Relaxed structures from a DFT study of RuSi (Pm-3m); under a constant hydrostatic tension of 2 GPa, in shear on (110) along [001]

They can include metastable forms, forms that only their symmetry keeps from distorting, and reference structures, such as a clean host or a free molecule. Many lattices were held, and may come from another functional.

The crystal (RuSi), relaxed in r2SCAN with the lattice free, under a hydrostatic tension of 2 GPa:
{"group": "Pm-3m", "cell": {"a": 2.92}, "sites": [["Ru", "1a", 0, 0, 0], ["Si", "1b", 0.5, 0.5, 0.5]]}

The crystal (RuSi), relaxed in r2SCAN with its shear strain held at 1.4% and its other strains free, under a hydrostatic tension of 2 GPa:
{"group": "C2/m", "cell": {"a": 4.13, "b": 4.13, "c": 2.921, "beta": 90.8}, "sites": [["Ru", "2a", 0, 0, 0], ["Si", "2d", 0, 0.5, 0.5]]}

The crystal (RuSi), relaxed in r2SCAN with its shear strain held at 3.5% and its other strains free, under a hydrostatic tension of 2 GPa:
{"group": "C2/m", "cell": {"a": 4.133, "b": 4.132, "c": 2.922, "beta": 92.0}, "sites": [["Ru", "2a", 0, 0, 0], ["Si", "2d", 0, 0.5, 0.5]]}

The crystal (RuSi), relaxed in r2SCAN with its shear strain held at 7% and its other strains free, under a hydrostatic tension of 2 GPa:
{"group": "C2/m", "cell": {"a": 4.153, "b": 4.129, "c": 2.925, "beta": 93.99}, "sites": [["Ru", "2a", 0, 0, 0], ["Si", "2d", 0, 0.5, 0.5]]}

The crystal (RuSi), relaxed in r2SCAN with its shear strain held at 10.5% and its other strains free, under a hydrostatic tension of 2 GPa:
{"group": "C2/m", "cell": {"a": 4.193, "b": 4.115, "c": 2.93, "beta": 95.94}, "sites": [["Ru", "2a", 0, 0, 0], ["Si", "2d", 0, 0.5, 0.5]]}

The crystal (RuSi), relaxed in r2SCAN with its shear strain held at 14% and its other strains free, under a hydrostatic tension of 2 GPa:
{"group": "C2/m", "cell": {"a": 4.251, "b": 4.094, "c": 2.936, "beta": 97.82}, "sites": [["Ru", "2a", 0, 0, 0], ["Si", "2d", 0, 0.5, 0.5]]}

The crystal (RuSi), relaxed in r2SCAN with its shear strain held at 17.5% and its other strains free, under a hydrostatic tension of 2 GPa:
{"group": "C2/m", "cell": {"a": 4.322, "b": 4.068, "c": 2.944, "beta": 99.63}, "sites": [["Ru", "2a", 0, 0, 0], ["Si", "2d", 0, 0.5, 0.5]]}

The crystal (RuSi), relaxed in r2SCAN with its shear strain held at 21% and its other strains free, under a hydrostatic tension of 2 GPa:
{"group": "C2/m", "cell": {"a": 4.405, "b": 4.036, "c": 2.954, "beta": 101.35}, "sites": [["Ru", "2a", 0, 0, 0], ["Si", "2d", 0, 0.5, 0.5]]}

The crystal (RuSi), relaxed in r2SCAN with its shear strain held at 24.5% and its other strains free, under a hydrostatic tension of 2 GPa:
{"group": "C2/m", "cell": {"a": 4.492, "b": 4.007, "c": 2.965, "beta": 103.02}, "sites": [["Ru", "2a", 0, 0, 0], ["Si", "2d", 0, 0.5, 0.5]]}

The crystal (RuSi), relaxed in r2SCAN with its shear strain held at 31.5% and its other strains free, under a hydrostatic tension of 2 GPa:
{"group": "C2/m", "cell": {"a": 4.674, "b": 3.953, "c": 2.99, "beta": 106.16}, "sites": [["Ru", "2a", 0, 0, 0], ["Si", "2d", 0, 0.5, 0.5]]}

The crystal (RuSi), relaxed in r2SCAN with its shear strain held at 35% and its other strains free, under a hydrostatic tension of 2 GPa:
{"group": "C2/m", "cell": {"a": 4.765, "b": 3.929, "c": 3.002, "beta": 107.66}, "sites": [["Ru", "2a", 0, 0, 0], ["Si", "2d", 0, 0.5, 0.5]]}

The crystal (RuSi), relaxed in r2SCAN with its shear strain held at 28% and its other strains free, under a hydrostatic tension of 2 GPa:
{"group": "C2/m", "cell": {"a": 4.582, "b": 3.978, "c": 2.977, "beta": 104.62}, "sites": [["Ru", "2a", 0, 0, 0], ["Si", "2d", 0, 0.5, 0.5]]}

The crystal (RuSi), relaxed in PBEsol with the lattice free, under a hydrostatic tension of 2 GPa:
{"group": "Pm-3m", "cell": {"a": 2.918}, "sites": [["Ru", "1a", 0, 0, 0], ["Si", "1b", 0.5, 0.5, 0.5]]}

The crystal (RuSi), relaxed in PBEsol with its shear strain held at 1.4% and its other strains free, under a hydrostatic tension of 2 GPa:
{"group": "C2/m", "cell": {"a": 4.128, "b": 4.127, "c": 2.918, "beta": 90.8}, "sites": [["Ru", "2a", 0, 0, 0], ["Si", "2d", 0, 0.5, 0.5]]}

The crystal (RuSi), relaxed in PBEsol with its shear strain held at 3.5% and its other strains free, under a hydrostatic tension of 2 GPa:
{"group": "C2/m", "cell": {"a": 4.131, "b": 4.128, "c": 2.919, "beta": 92.0}, "sites": [["Ru", "2a", 0, 0, 0], ["Si", "2d", 0, 0.5, 0.5]]}

The crystal (RuSi), relaxed in PBEsol with its shear strain held at 7% and its other strains free, under a hydrostatic tension of 2 GPa:
{"group": "C2/m", "cell": {"a": 4.153, "b": 4.122, "c": 2.922, "beta": 93.99}, "sites": [["Ru", "2a", 0, 0, 0], ["Si", "2d", 0, 0.5, 0.5]]}

The crystal (RuSi), relaxed in PBEsol with its shear strain held at 10.5% and its other strains free, under a hydrostatic tension of 2 GPa:
{"group": "C2/m", "cell": {"a": 4.194, "b": 4.107, "c": 2.927, "beta": 95.93}, "sites": [["Ru", "2a", 0, 0, 0], ["Si", "2d", 0, 0.5, 0.5]]}

The crystal (RuSi), relaxed in PBEsol with its shear strain held at 14% and its other strains free, under a hydrostatic tension of 2 GPa:
{"group": "C2/m", "cell": {"a": 4.253, "b": 4.085, "c": 2.932, "beta": 97.81}, "sites": [["Ru", "2a", 0, 0, 0], ["Si", "2d", 0, 0.5, 0.5]]}

The crystal (RuSi), relaxed in PBEsol with its shear strain held at 17.5% and its other strains free, under a hydrostatic tension of 2 GPa:
{"group": "C2/m", "cell": {"a": 4.324, "b": 4.058, "c": 2.94, "beta": 99.62}, "sites": [["Ru", "2a", 0, 0, 0], ["Si", "2d", 0, 0.5, 0.5]]}

The crystal (RuSi), relaxed in PBEsol with its shear strain held at 21% and its other strains free, under a hydrostatic tension of 2 GPa:
{"group": "C2/m", "cell": {"a": 4.405, "b": 4.028, "c": 2.948, "beta": 101.35}, "sites": [["Ru", "2a", 0, 0, 0], ["Si", "2d", 0, 0.5, 0.5]]}

The crystal (RuSi), relaxed in PBEsol with its shear strain held at 24.5% and its other strains free, under a hydrostatic tension of 2 GPa:
{"group": "C2/m", "cell": {"a": 4.491, "b": 4.0, "c": 2.958, "beta": 103.01}, "sites": [["Ru", "2a", 0, 0, 0], ["Si", "2d", 0, 0.5, 0.5]]}

The crystal (RuSi), relaxed in PBEsol with its shear strain held at 31.5% and its other strains free, under a hydrostatic tension of 2 GPa:
{"group": "C2/m", "cell": {"a": 4.669, "b": 3.947, "c": 2.98, "beta": 106.17}, "sites": [["Ru", "2a", 0, 0, 0], ["Si", "2d", 0, 0.5, 0.5]]}

The crystal (RuSi), relaxed in PBEsol with its shear strain held at 35% and its other strains free, under a hydrostatic tension of 2 GPa:
{"group": "C2/m", "cell": {"a": 4.759, "b": 3.925, "c": 2.991, "beta": 107.67}, "sites": [["Ru", "2a", 0, 0, 0], ["Si", "2d", 0, 0.5, 0.5]]}

The crystal (RuSi), relaxed in PBEsol with its shear strain held at 38.5% and its other strains free, under a hydrostatic tension of 2 GPa:
{"group": "C2/m", "cell": {"a": 4.848, "b": 3.905, "c": 3.001, "beta": 109.13}, "sites": [["Ru", "2a", 0, 0, 0], ["Si", "2d", 0, 0.5, 0.5]]}

The crystal (RuSi), relaxed in PBEsol with its shear strain held at 28% and its other strains free, under a hydrostatic tension of 2 GPa:
{"group": "C2/m", "cell": {"a": 4.579, "b": 3.972, "c": 2.969, "beta": 104.62}, "sites": [["Ru", "2a", 0, 0, 0], ["Si", "2d", 0, 0.5, 0.5]]}

The crystal (RuSi), relaxed in RPBE with the lattice free, under a hydrostatic tension of 2 GPa:
{"group": "Pm-3m", "cell": {"a": 2.957}, "sites": [["Ru", "1a", 0, 0, 0], ["Si", "1b", 0.5, 0.5, 0.5]]}

The crystal (RuSi), relaxed in RPBE with its shear strain held at 1.4% and its other strains free, under a hydrostatic tension of 2 GPa:
{"group": "C2/m", "cell": {"a": 4.182, "b": 4.181, "c": 2.957, "beta": 90.8}, "sites": [["Ru", "2a", 0, 0, 0], ["Si", "2d", 0, 0.5, 0.5]]}

The crystal (RuSi), relaxed in RPBE with its shear strain held at 3.5% and its other strains free, under a hydrostatic tension of 2 GPa:
{"group": "C2/m", "cell": {"a": 4.185, "b": 4.182, "c": 2.958, "beta": 92.0}, "sites": [["Ru", "2a", 0, 0, 0], ["Si", "2d", 0, 0.5, 0.5]]}

The crystal (RuSi), relaxed in RPBE with its shear strain held at 7% and its other strains free, under a hydrostatic tension of 2 GPa:
{"group": "C2/m", "cell": {"a": 4.206, "b": 4.177, "c": 2.961, "beta": 93.99}, "sites": [["Ru", "2a", 0, 0, 0], ["Si", "2d", 0, 0.5, 0.5]]}

The crystal (RuSi), relaxed in RPBE with its shear strain held at 10.5% and its other strains free, under a hydrostatic tension of 2 GPa:
{"group": "C2/m", "cell": {"a": 4.248, "b": 4.162, "c": 2.966, "beta": 95.93}, "sites": [["Ru", "2a", 0, 0, 0], ["Si", "2d", 0, 0.5, 0.5]]}

The crystal (RuSi), relaxed in RPBE with its shear strain held at 14% and its other strains free, under a hydrostatic tension of 2 GPa:
{"group": "C2/m", "cell": {"a": 4.308, "b": 4.138, "c": 2.973, "beta": 97.81}, "sites": [["Ru", "2a", 0, 0, 0], ["Si", "2d", 0, 0.5, 0.5]]}

The crystal (RuSi), relaxed in RPBE with its shear strain held at 17.5% and its other strains free, under a hydrostatic tension of 2 GPa:
{"group": "C2/m", "cell": {"a": 4.381, "b": 4.11, "c": 2.982, "beta": 99.61}, "sites": [["Ru", "2a", 0, 0, 0], ["Si", "2d", 0, 0.5, 0.5]]}

The crystal (RuSi), relaxed in RPBE with its shear strain held at 21% and its other strains free, under a hydrostatic tension of 2 GPa:
{"group": "C2/m", "cell": {"a": 4.464, "b": 4.078, "c": 2.992, "beta": 101.34}, "sites": [["Ru", "2a", 0, 0, 0], ["Si", "2d", 0, 0.5, 0.5]]}

The crystal (RuSi), relaxed in RPBE with its shear strain held at 24.5% and its other strains free, under a hydrostatic tension of 2 GPa:
{"group": "C2/m", "cell": {"a": 4.552, "b": 4.048, "c": 3.003, "beta": 103.01}, "sites": [["Ru", "2a", 0, 0, 0], ["Si", "2d", 0, 0.5, 0.5]]}

The crystal (RuSi), relaxed in RPBE with its shear strain held at 31.5% and its other strains free, under a hydrostatic tension of 2 GPa:
{"group": "C2/m", "cell": {"a": 4.733, "b": 3.993, "c": 3.028, "beta": 106.16}, "sites": [["Ru", "2a", 0, 0, 0], ["Si", "2d", 0, 0.5, 0.5]]}

The crystal (RuSi), relaxed in RPBE with its shear strain held at 35% and its other strains free, under a hydrostatic tension of 2 GPa:
{"group": "C2/m", "cell": {"a": 4.824, "b": 3.972, "c": 3.04, "beta": 107.66}, "sites": [["Ru", "2a", 0, 0, 0], ["Si", "2d", 0, 0.5, 0.5]]}

The crystal (RuSi), relaxed in RPBE with its shear strain held at 38.5% and its other strains free, under a hydrostatic tension of 2 GPa:
{"group": "C2/m", "cell": {"a": 4.915, "b": 3.951, "c": 3.05, "beta": 109.12}, "sites": [["Ru", "2a", 0, 0, 0], ["Si", "2d", 0, 0.5, 0.5]]}

The crystal (RuSi), relaxed in RPBE with its shear strain held at 42% and its other strains free, under a hydrostatic tension of 2 GPa:
{"group": "C2/m", "cell": {"a": 5.006, "b": 3.933, "c": 3.061, "beta": 110.53}, "sites": [["Ru", "2a", 0, 0, 0], ["Si", "2d", 0, 0.5, 0.5]]}

The crystal (RuSi), relaxed in RPBE with its shear strain held at 28% and its other strains free, under a hydrostatic tension of 2 GPa:
{"group": "C2/m", "cell": {"a": 4.642, "b": 4.019, "c": 3.015, "beta": 104.61}, "sites": [["Ru", "2a", 0, 0, 0], ["Si", "2d", 0, 0.5, 0.5]]}
